Computed values

[r²SCAN+rVV10] initially clean w-ZnO(10-10) with 11.9 × 10¹⁴ adsorbed H atoms/cm², 1.34 nm² cell (remark: a rebuilt layer, which a real surface needn't reach): back bonds broken per computational cell = 13
[one-shot HSE06 on r²SCAN+rVV10 orbitals and geometries] vacuum-separated Hf0.5Zr0.5O2 (001) slab containing 6 cation planes and constructed from the tetragonal structure (space group P42/nmc), indexed on a 3.6 × 3.6 × 5.2 Å cell, Hf and Zr in alternate planes, at +1.5% biaxial strain, bare (remark: not checked against measurements; it may have no barrier to the lower form; only metastable; the k-mesh can miss a band edge): IP (average of both sides) = 8.27 eV, E_vac − E_CBM averaged over both faces = 2.73 eV, theoretical VBM–CBM gap (counting any surface states) = 5.5 eV